Computed values

Crystal & Space group & Functional & Remark & Result \\
\hline
Co$_{4}$GeMn$_{3}$ & I4/mmm, #139 & DFT-r2SCAN & - & interband ε2 (3 eV) 27; interband ε2 (5 eV) 7.3 \\
uranophane (CaU$_{2}$Si$_{2}$O$_{10}$(OH)$_{2}$·5H$_{2}$O) & P2$_{1}$, #4 & DFT-r2SCAN & - & volume 10.8 Å³/atom \\
BaCuLaS$_{2}$Se & Cmcm, #63 & r2SCAN+rVV10 & - & electron mass (along a) 0.42 m_e; electron mass (along c) 1.0 m_e; electron mass (along b) 1.1 m_e \\
M'-type yttrium tantalate & - & r2SCAN + SOC & - & valence spin splitting 0.00 meV; valence spin splitting coefficient α 0.00 eV Å; conduction spin splitting 0.00 meV; conduction spin splitting coefficient α 0.00 eV Å \\
Ca2La2CuTi3O12 & P4/mmm & DFT-r2SCAN & - & electron density of states mass 1.1 m_e; effective density of conduction states at 300 K 2.7e+19 per cm³; distance to the next conduction band of its spin 0.30 eV; hole mass 0.62 m_e; hole density of states mass 1.8 m_e; effective density of valence states at 300 K 5.8e+19 per cm³ \\
C$_{14}$H$_{12}$CaN$_{2}$O$_{10}$ & P-1, #2 & r2SCAN + SOC & - & valence spin splitting 0.00 meV; valence spin splitting coefficient α 0.00 eV Å; conduction spin splitting 0.00 meV; conduction spin splitting coefficient α 0.00 eV Å \\
Bi$_{2}$RhY$_{6}$ & P-62m, #189 & r2SCAN+rVV10 & - & mean Bader charge (Y) 1.27 e; mean Bader charge (Rh) -3.35 e; mean Bader charge (Bi) -2.13 e \\
N$_{11}$Si$_{6}$Sm$_{3}$ & P4bm, #100 & DFT-HSE06 & 4f levels left out & calculated band gap 4.19 eV \\
AsIZn$_{2}$ & I-42d, #122 & r2SCAN+rVV10 & - & hole mass (in the ab plane) 0.52 m_e; hole mass (along c) 0.78 m_e \\
AuBaGe$_{2}$In & I4mm, #107 & DFT-r2SCAN & - & wavelength (dip in reflectance) 430 nm; reflectance (dip in reflectance) 45 % \\
F$_{3}$KOTe & P4$_{2}$/n, #86 & r2SCAN shifted to the HSE06 gap & - & refractive index at long wavelengths 1.65; electronic permittivity 2.71; refractive index at 589 nm 1.67; birefringence at long wavelengths 0.009; birefringence at 589 nm 0.010; Abbe number 39 \\
La$_{6}$P$_{2}$Se$_{3}$Te & C2/m, #12 & r2SCAN+rVV10 & - & elastic constant (C46) -11.9 GPa \\
CoF$_{4}$Sn & P-1, #2 & r2SCAN+U & - & electron mass (at 11° from [110]) 34 m_e \\
Cl$_{6}$K$_{2}$TlV & P-1, #2 & r2SCAN+U+rVV10 & - & field gradient Vzz (V) 7.33 ×10²¹ V/m²; field gradient's asymmetry (V) 0.38; quadrupole coupling size (V) 9.21 MHz; highest NQR line (V) 1.95 MHz \\
BaSr2MnSe4 & Cmcm & r2SCAN+rVV10 & - & field gradient Vzz (Ba) -2.79 ×10²¹ V/m²; field gradient's asymmetry (Ba) 0.88; quadrupole coupling size (Ba) 15.9 MHz; highest NQR line (Ba) 8.92 MHz; field gradient Vzz (Sr) 2.33 ×10²¹ V/m²; field gradient's asymmetry (Sr) 0.16 \\
NbWB3 & Cmcm & DFT-r2SCAN & - & bulk modulus 323 GPa \\